DFT results

La3AgAl3Ge2 (P-62m), (10-10) surface, 6.3 Å film
functional: DFT-LDA
remark: doubtful: it includes the strain energy of another functional's geometry
surface energy: 1.12 J/m²

Sr<sub>2</sub>Ag<sub>2</sub>Ge (C2/c, #15), (010) face, film 6.0 angstroms in thickness
functional: DFT (PBEsol)
density of states within about 0.2 eV of the Fermi level: 0.740 states/eV per atom

Rb3Bi, (110) film, about 10 Å thick, with K for the outermost Rb
functional: r2SCAN meta-GGA
ionization energy: 2.83 eV

AsTe<sub>2</sub>, (0001) slab, ~11 Å thick
functional: DFT (PBEsol)
lattice constant a: 4.134 Å
mean distance to the nearest neighbour: 2.886 Å
height between the outermost atoms: 8.751 Å